Simulation summary

DFT (r2SCAN) predicts that hexagonal Sc3NiRu2Sn3 (#189) has a formation energy per atom of -0.60 eV/atom.
DFT (r2SCAN) predicts that Ca3Ru4Sn4 (I-43m) has a σ_abs/V for a small spherical nanoparticle in water at λ = 400–700 nm of 17 μm²/μm³ and a σ_abs/V for a small spherical nanoparticle in water at λ = 700–1350 nm of 7.2 μm²/μm³.
DFT (r2SCAN) predicts that Gd-155 Mossbauer data on cubic KRaGdWO6 (#216) has a Gd IS (vs. SmPd3 source) of 0.48 mm/s and an eQV_zz(Gd) of 0.00 mm/s.
DFT (r2SCAN) gives MnRh4AuGa2 (P4/mmm) a bare intraband plasma frequency ħω_p of 4.27 eV, a minimum unscreened plasma energy over polarizations of 3.86 eV, a solar absorptance at zero transmittance of 44 %, a luminous transmittance of a 10 nm thick film of 21 %, a spectral extent of optical hyperbolicity of 0.00 eV and a mean imaginary part of the interband dielectric function from 800 to 2500 nm of 30.